DFT results

PBE0 run on At2Cs2Na2O (I4/mmm) finished: calculated band gap = 3.06 eV
HSE06 hybrid DFT run on MgNbTi2 (P4/mmm) finished: calculated band gap = 0.00 eV
DD-RSH-CAM+SOC run on MgO5Si2 (Cmcm) finished: calculated band gap = 8.62 eV
HSE06 hybrid DFT run on AZTS (Ag2ZnSnS4) (I-42m), -0.5% biaxial strain in the (110) plane finished: calculated band gap = 1.39 eV
DFT (PBEsol) run on Mg2PdPt (I4/mmm) finished: calculated band gap = 0.00 eV
LDA (VWN) run on ZrTaMo2 (Fm-3m) finished: calculated band gap = 0.00 eV
Hartree-Fock run on As4BeMgSn2 (I-4) finished: calculated band gap = 6.48 eV
SCAN0 run on IrKO6Rb2 (Fm-3m) finished: calculated band gap = 2.14 eV